rucklidgeite (PbBi2Te4) in R-3m, 2D sheet, layer count 2 | rev-vdW-DF2 | avg. NN distance r_NN 3.146 Å | thickness t measured between outermost atomic centres 25.48 Å | mean interlayer distance 14.11 Å
CoNi2Si6(100) in I4/mmm, 7.6-Å-thick slab | DFT-PBE | avg. NN distance r_NN 2.324 Å | height difference between the highest and lowest nuclei in the film 5.855 Å | shortest nearest-neighbor distance 2.274 Å
CdSiCS in P3m1, (11-20) surface, 8.3 Å film | DFT-PBEsol | avg. NN distance r_NN 2.032 Å | height difference between the highest and lowest nuclei in the film 7.897 Å | shortest nearest-neighbor distance 1.775 Å
Cd2NF(11-20) in R-3m, 6.9-Å-thick slab | DFT-PBEsol | avg. NN distance r_NN 2.246 Å | height difference between the highest and lowest nuclei in the film 5.067 Å | shortest nearest-neighbor distance 2.157 Å
chalcopyrite copper gallium diselenide(110), 3.9-Å-thick slab | DFT (LDA) | avg. NN distance r_NN 2.324 Å | height difference between the highest and lowest nuclei in the film 2.761 Å | shortest nearest-neighbor distance 2.294 Å
ThSb2 in P4/nmm, (100) surface, 8.7 Å film | DFT-r2SCAN | avg. NN distance r_NN 3.106 Å | height difference between the highest and lowest nuclei in the film 7.584 Å | shortest nearest-neighbor distance 3.058 Å
α-ThSi2-type lanthanum disilicide(100), 4.3-Å-thick slab | DFT-PBEsol | avg. NN distance r_NN 2.555 Å | height difference between the highest and lowest nuclei in the film 2.676 Å | shortest nearest-neighbor distance 2.360 Å
NiIn4(110) in Ccce, 8.2-Å-thick slab | DFT-PBEsol | avg. NN distance r_NN 2.508 Å | height difference between the highest and lowest nuclei in the film 6.189 Å | shortest nearest-neighbor distance 2.479 Å
In2PAs(110) in I-42d, 6.3-Å-thick slab | DFT-PBEsol | avg. NN distance r_NN 2.554 Å | height difference between the highest and lowest nuclei in the film 4.829 Å | shortest nearest-neighbor distance 2.512 Å
CoNiSi4(11-20) in R-3m, 7.5-Å-thick slab | DFT-PBEsol | avg. NN distance r_NN 2.298 Å | height difference between the highest and lowest nuclei in the film 5.756 Å | shortest nearest-neighbor distance 2.270 Å
tetragonal lanthanum dicarbide(110) in I4/mmm, 5.5-Å-thick slab | DFT-PBEsol | avg. NN distance r_NN 1.738 Å | height difference between the highest and lowest nuclei in the film 2.751 Å | shortest nearest-neighbor distance 1.299 Å
PtCoAl(100) in I4mm, 5.5-Å-thick slab | DFT-PBEsol | avg. NN distance r_NN 2.387 Å | height difference between the highest and lowest nuclei in the film 4.088 Å | shortest nearest-neighbor distance 2.149 Å
AsNbS4 in Cm, 2D sheet, layer count 2 | PBE+D3(BJ) | avg. NN distance r_NN 2.392 Å | thickness t measured between outermost atomic centres 9.179 Å | mean interlayer distance 5.906 Å
Al2GaAs3 in P3m1, (11-20) surface, 8.0 Å film | DFT-PBEsol | avg. NN distance r_NN 2.443 Å | height difference between the highest and lowest nuclei in the film 6.551 Å | shortest nearest-neighbor distance 2.429 Å
Cu4Al3 in C2/m, (100) surface, 4.2 Å film | DFT-PBEsol | avg. NN distance r_NN 2.459 Å | height difference between the highest and lowest nuclei in the film 3.097 Å | shortest nearest-neighbor distance 2.451 Å
SrAgSeF(100) in P4/nmm, 10.5-Å-thick slab | DFT-PBE | avg. NN distance r_NN 2.557 Å | height difference between the highest and lowest nuclei in the film 8.706 Å | shortest nearest-neighbor distance 2.365 Å
Al2PSb(11-20) in R3m, 4.1-Å-thick slab | DFT-PBEsol | avg. NN distance r_NN 2.386 Å | height difference between the highest and lowest nuclei in the film 2.989 Å | shortest nearest-neighbor distance 2.300 Å
BiSb3Se2Te4(010) in Cm, 4.2-Å-thick slab | DFT-PBEsol | avg. NN distance r_NN 2.698 Å | height difference between the highest and lowest nuclei in the film 4.009 Å | shortest nearest-neighbor distance 2.557 Å
ZrS2 (zirconium disulfide) in P21/c, (001) facet, 12.4-Å-thick slab | DFT-PBEsol | avg. NN distance r_NN 2.475 Å | height difference between the highest and lowest nuclei in the film 11.73 Å | shortest nearest-neighbor distance 2.352 Å
WSSe in P3m1, 2D sheet, layer count 4 | r2SCAN+D3(BJ) | avg. NN distance r_NN 2.450 Å | thickness t measured between outermost atomic centres 22.30 Å | mean interlayer distance 6.337 Å
Sc3In2N5(100) in C2/m, 13.8-Å-thick slab | DFT-PBEsol | avg. NN distance r_NN 2.178 Å | height difference between the highest and lowest nuclei in the film 12.66 Å | shortest nearest-neighbor distance 1.997 Å
Zr3MoN4(11-20) in P-6m2, 4.7-Å-thick slab | DFT-PBE | avg. NN distance r_NN 2.075 Å | height difference between the highest and lowest nuclei in the film 3.037 Å | shortest nearest-neighbor distance 2.015 Å
epsilon-dititanium nitride(001) in P42/mnm, 7.5-Å-thick slab | DFT-PBEsol | avg. NN distance r_NN 1.993 Å | height difference between the highest and lowest nuclei in the film 5.993 Å | shortest nearest-neighbor distance 1.909 Å
FeSe in P63/mmc, (10-10) surface, 12.9 Å film | DFT-PBEsol | avg. NN distance r_NN 2.449 Å | height difference between the highest and lowest nuclei in the film 11.88 Å | shortest nearest-neighbor distance 2.400 Å
AgIn(100) in C2/m, 9.6-Å-thick slab | DFT-PBE | avg. NN distance r_NN 2.977 Å | height difference between the highest and lowest nuclei in the film 7.966 Å | shortest nearest-neighbor distance 2.929 Å
CdSb in Pbca, (010) surface, 4.1 Å film | DFT-r2SCAN | avg. NN distance r_NN 2.782 Å | height difference between the highest and lowest nuclei in the film 2.229 Å | shortest nearest-neighbor distance 2.782 Å
Ta2GaC MAX phase(10-10), 5.4-Å-thick slab | DFT-PBEsol | avg. NN distance r_NN 2.268 Å | height difference between the highest and lowest nuclei in the film 5.530 Å | shortest nearest-neighbor distance 2.124 Å
Ge3C in P3m1, (11-20) surface, 8.9 Å film | DFT (LDA) | avg. NN distance r_NN 2.123 Å | height difference between the highest and lowest nuclei in the film 8.739 Å | shortest nearest-neighbor distance 1.857 Å
NiPt(10-10) in R-3m, 5.5-Å-thick slab | DFT-PBE | avg. NN distance r_NN 2.535 Å | height difference between the highest and lowest nuclei in the film 4.638 Å | shortest nearest-neighbor distance 2.461 Å
TaNbP2 in Pmm2, (010) surface, 8.3 Å film | DFT-r2SCAN | avg. NN distance r_NN 2.459 Å | height difference between the highest and lowest nuclei in the film 6.714 Å | shortest nearest-neighbor distance 2.366 Å
β1-PdZn(101), 13.3-Å-thick slab | DFT-PBE | avg. NN distance r_NN 2.639 Å | height difference between the highest and lowest nuclei in the film 11.27 Å | shortest nearest-neighbor distance 2.592 Å
Cs2BrI(110) in P4/mmm, 15.5-Å-thick slab | DFT-r2SCAN | avg. NN distance r_NN 3.776 Å | height difference between the highest and lowest nuclei in the film 12.95 Å | shortest nearest-neighbor distance 3.665 Å